Simulation summary

## RuCuAl6 (P2/m), neutral Cu antisite on the Ru site, 32 atoms per supercell
DFT-PBEsol results
electronic DOS in a window of about ±0.4 eV centered on the Fermi energy: 0.405 states/eV per atom

## Co2AlSi (P4/mmm), (110) facet, d_slab = 11.4 Å
SCAN+rVV10 results
work function φ: 5.06 eV

## RuIr3 (P4/mmm), (110) surface, 7.6 Å film
DFT-PBEsol results
surface energy per unit area: 3.44 J/m²

## Zr3Pt2AuAl3 (P-62m), (10-10) surface, 11.8 Å film
DFT-HSE06 results
computed band gap: 0.00 eV

## gadolinium(III) telluride (Pnma), (100) facet, d_slab = 11.9 Å
DFT-PBEsol results
electron affinity (EA): 5.31 eV

## PdCu2 (I4/mmm), (001) facet, d_slab = 4.5 Å
DFT-r2SCAN results
remark: doubtful
work function φ: 4.46 eV

## Ti3WNi2 (P4/mmm)
EAM (force field) results
remark: doubtful: it relaxed to a cell whose proportions differ from the given one's by over 8%
atomic volume: 15.1 Å^3/atom

## CaZnGe (P6_3/mmc), (11-20) facet, d_slab = 8.5 Å
vdW-DF3-opt1 results
ionization potential: 3.75 eV

## Pb4SnSe2Te3 (C2/m), (010) facet, d_slab = 6.7 Å
HISS results
remark: doubtful
work function φ: 4.23 eV

## lithium orthoniobate (I-43m), Si incorporated on the Li sublattice, substitution level 1/12
PBE0 results
computed maximum gap around the Fermi energy: 3.066 eV
computed E_gap (HOMO-LUMO): 1.929 eV
net μ_spin per cell: 1 μB
largest atomic spin magnetic moment: 0.618 μB

## Ca2Cu3InGa4 (P-4m2)
vdW-DF2 results
electronic DOS in a window of about ±0.4 eV centered on the Fermi energy: 0.429 states/eV per atom

## Ti5Sb3 (I4/mcm)
PET-OMat-S (machine-learned potential) results
K0: 113 GPa

## RhCoNiAl (I-4m2)
DFT-r2SCAN results
unit-cell parameter a: 3.739 Å
c: 7.023 Å

## Ag5Al3 (P-4m2), Ga incorporated on the Al sublattice (next to 8 Ag and 4 Al), substitution level 1/12
DFT-PBEsol results
electronic DOS in a window of about ±0.4 eV centered on the Fermi energy: 0.271 states/eV per atom

## Ni (Fm-3m), neutral Ni interstitial, 27-atom cell, from the pure elements
DFT-r2SCAN results
remark: doubtful: two programs disagree under PBEsol
E_form: 5.93 eV

## SrCaAg2As2 (P-3m1), neutral As antisite on the Ag site, 24 atoms per supercell
DFT-r2SCAN results
mean outward relaxation of the nearest neighbours around the defect: 0.113 Å
largest displacement of a host atom: 0.161 Å

## fluorite-type PtSn2, Ru incorporated on the Pt sublattice, substitution level 1/8
DFT-r2SCAN results
unit-cell parameter a: 6.448 Å
average distance from the impurity site to the 8 nearest atoms: 2.737 Å
atomic volume change ΔΩ/Ω0: -1.518 %

## Cd3Zn2S2Se3 (Cm), I incorporated on the Se sublattice (next to 1 Cd and 3 Zn), substitution level 1/9
DFT-r2SCAN results
ΔE_sub: 1.63 eV

## Pt3TeSSe4 (P3m1), Bi substituting for Se (site 4 of 4), 1 in 16
r²SCAN+D3(BJ) results
ΔE_sub: 0.22 eV

## Au4In7Bi (P-43m), neutral In vacancy (site 3 of 3), 24 atoms per supercell
DFT-r2SCAN results
mean outward relaxation of the nearest neighbours around the defect: 0.028 Å
largest displacement of a host atom: 0.126 Å

## Rb3TaSe2Po2 (Fmm2)
DFT-HSE06 results
computed band gap: 2.15 eV

## CoCu3 (P-6m2), (11-20) surface, 7.5 Å film
DFT-HSE06 results
remark: doubtful: it includes the strain energy of another functional's geometry
surface energy per unit area: 1.60 J/m²

## In4NP2As (P1), Pb incorporated on the In sublattice (site 3 of 4), substitution level 1/16
r²SCAN+rVV10 results
ΔE_sub: 0.99 eV

## nickel aluminate (I4_1/amd), Cr incorporated on the Al sublattice, substitution level 1/8
PBEsol+DMFT results
maximum long-time d-shell magnetic moment in the paramagnetic phase: 2.954 μB
largest equal-time local magnetic moment of any d shell: 3.108 μB

## Rh4CoNi4 (I4/mmm), (110) facet, d_slab = 10.8 Å
TM results
electronic DOS in a window of about ±0.2 eV centered on the Fermi energy: 1.337 states/eV per atom
spin polarization ratio near the Fermi energy: -25.20 %
largest atomic spin magnetic moment: 1.936 μB

## LiVF6 (C2/m), (100) facet, d_slab = 11.3 Å
EV93 results
ionization potential: 9.30 eV

## TiCo4Au (F-43m), vanadium incorporated on the Ti sublattice, substitution level 1/4
DFT-r2SCAN results
remark: doubtful
electronic DOS in a window of about ±0.4 eV centered on the Fermi energy: 0.930 states/eV per atom
spin polarization ratio near the Fermi energy: -51.08 %
largest atomic spin magnetic moment: 2.200 μB

## Cd5Zn2S6Se (R3m), neutral Cd-on-Zn antisite (next to 4 S), 42-atom cell
DFT-HSE06 results
computed maximum gap around the Fermi energy: 2.144 eV
computed E_gap (HOMO-LUMO): 2.144 eV

## Al8C3N4 (R-3m), Sb substituting for Al (next to 3 C), 1 in 24
DFT-HSE06 results
electronic DOS in a window of about ±0.4 eV centered on the Fermi energy: 0.091 states/eV per atom

## NbAl (P4/nmm)
DFT (LDA) results
atomic volume: 16.8 Å^3/atom

## Pd4Fe3Pt5Co4Ni4 (I4mm)
DFT-PBEsol results
heat of formation: -0.05 eV atom⁻¹

## BaAgBiTe3 (P2_1/m), Se incorporated on the Te sublattice (6-fold site), with 4.17% selenium
DFT-HSE06 results
unit-cell parameter a: 9.390 Å
unit cell dimension b: 4.552 Å
c: 10.02 Å
average distance from the impurity site to the 6 nearest atoms: 3.014 Å
atomic volume change ΔΩ/Ω0: -0.383 %